Computed values

Q: What does DFT-PBEsol give for InAl<sub>3</sub>As<sub>3</sub>P in Amm2, #38 (shear strain of +1.5% between the [100] and [001] directions)?
A: The median photon energy of the optical transitions is 4.122 eV, the ΔE vs. the undeformed cell is 0.775 meV per atom and the shearing stress (τ) is 0.706 GPa.

Task: estimate the mBJ result for SnCdSSe in P2/m.
Answer: median photon energy of the optical transitions 3.635 eV